BaCu2Zn2As3 (Cmcm) by r²SCAN → colour CIELAB (L*) 70, colour CIELAB (a*) -3, colour CIELAB (b*) -4, colour CIELAB (C*) 5
Hf₃Ta₃FeGa₂ (P6̄2m) by r²SCAN → states at the Fermi level 0.63 per eV per atom
La2(C4O4)(SO4)2·4H2O (P21/c) by HSE → computed band gap 4.45 eV
Ba₂Fe₂AlF₁₁ (P3₂) by r2SCAN+U → electron density of states mass 5.1 m_e, effective density of conduction states at 300 K 2.9e+20 per cm³, distance to the next conduction band of its spin 0.03 eV, distance to the conduction bottom of the other spin 0.05 eV, hole density of states mass 16 m_e, effective density of valence states at 300 K 1.6e+21 per cm³
ScCo5Ga7 (Imm2) by r²SCAN → field gradient Vzz (Sc) -0.67 ×10²¹ V/m², field gradient's asymmetry (Sc) 0.21, quadrupole coupling size (Sc) 3.56 MHz, highest NQR line (Sc) 0.760 MHz
TaRh₆Zn₅ (Cmmm) by r²SCAN → nearest neighbours (Rh–Zn) 2.59 Å, nearest neighbours (Ta–Rh) 2.61 Å
ordered NbAs₀.₅P₀.₅ (Imm2) by r²SCAN → plasma frequency 1.69 eV, rms Fermi velocity 4.41 ×10⁵ m/s, resistivity times mean free path 83.4 ×10⁻¹⁶ Ω m², lowest plasma frequency 0.92 eV, highest plasma frequency 2.08 eV, resistivity times mean free path along best axis 55.7 ×10⁻¹⁶ Ω m²
La₂Pt₆SnSi (Pmmn) by r²SCAN → formation energy -1.02 eV/atom